First-principles data

- substitutional Mg on an Hf site near the amorphous HfO2/amorphous SiO2 interface, 0.2 Å from interface 2 in a-SiO2, coordinated by 7 O: HSE06 (remark: one site in one model; a metastable level; not converged with the cell's size; this method missed its lab check; includes rebonding) ε_vert(-1→-2) − E_VBM(a-HfO2) 2.78 eV, energy gained by relaxing the defect in charge state -2 from the geometry of charge state -1 1.93 eV, ΔQ between the relaxed geometries of charge states -1 and -2 15.5 amu^½ Å